Simulation summary

At the r2SCAN+rVV10 with HSE06 band edges level, P42/mnm MgF2(110) on P-3m1 Pr2O3(0001) (remark: 4f levels left out) shows a valence band offset ΔE_v (positive if lower in the substrate) of -4.00 eV and a conduction band offset ΔE_c (positive if lower in the substrate) of 0.431 eV.
At the r2SCAN+rVV10 with HSE06 band edges level, Fm-3m RbBr(110) on P-1 Ca2V2O7(101), fit 2 shows a valence band offset ΔE_v (positive if lower in the substrate) of 1.12 eV and a conduction band offset ΔE_c (positive if lower in the substrate) of 1.97 eV.
At the r2SCAN+rVV10 with HSE06 band edges level, the KCl(100)/K2PtCl6(100) heterojunction shows a valence band offset ΔE_v (positive if lower in the substrate) of -0.426 eV and a conduction band offset ΔE_c (positive if lower in the substrate) of 3.24 eV.
According to r2SCAN+rVV10 with HSE06 band edges, the RbCl(100)/Ca4Sb2O(001) heterojunction has a valence band offset ΔE_v (positive if lower in the substrate) of -4.79 eV and a conduction band offset ΔE_c (positive if lower in the substrate) of 0.133 eV.
According to r2SCAN+rVV10 with HSE06 band edges, Fd-3m Si(111) on I41/a SrAu2O4(110) has a valence band offset ΔE_v (positive if lower in the substrate) of 1.32 eV and a conduction band offset ΔE_c (positive if lower in the substrate) of -0.696 eV.
At the r2SCAN+rVV10 with HSE06 band edges level, the AlN(0001)B/SrMg2N2(0001) heterojunction, fit 2 shows a valence band offset ΔE_v (positive if lower in the substrate) of 1.12 eV and a conduction band offset ΔE_c (positive if lower in the substrate) of 3.81 eV.
At the r2SCAN+rVV10 with HSE06 band edges level, the SrO(100)/Y2Ti2O7(100) heterojunction shows a valence band offset ΔE_v (positive if lower in the substrate) of 1.03 eV and a conduction band offset ΔE_c (positive if lower in the substrate) of 1.31 eV.
At the r2SCAN+rVV10 with HSE06 band edges level, Fm-3m CdO(100) on C2/c BiO2(11-1) shows a valence band offset ΔE_v (positive if lower in the substrate) of 1.18 eV and a conduction band offset ΔE_c (positive if lower in the substrate) of -0.251 eV.
According to r2SCAN+rVV10 with HSE06 band edges, the AlAs(110)/ZnAl2S4(110) heterojunction has a valence band offset ΔE_v (positive if lower in the substrate) of 1.45 eV and a conduction band offset ΔE_c (positive if lower in the substrate) of 0.0171 eV.
At the r2SCAN+rVV10 with HSE06 band edges level, the CaF2(111)/tetragonal PbTiO3(100) heterojunction, fit 2 shows a valence band offset ΔE_v (positive if lower in the substrate) of -3.67 eV and a conduction band offset ΔE_c (positive if lower in the substrate) of 2.96 eV.
At the r2SCAN+rVV10 with HSE06 band edges level, the NaI(110)/Ba3V2O8(01-12) heterojunction shows a valence band offset ΔE_v (positive if lower in the substrate) of 1.29 eV and a conduction band offset ΔE_c (positive if lower in the substrate) of 0.419 eV.
At the r2SCAN+rVV10 with HSE06 band edges level, the SrCl2(110)/Sr2SnS4(010) heterojunction shows a valence band offset ΔE_v (positive if lower in the substrate) of -2.63 eV and a conduction band offset ΔE_c (positive if lower in the substrate) of 0.428 eV.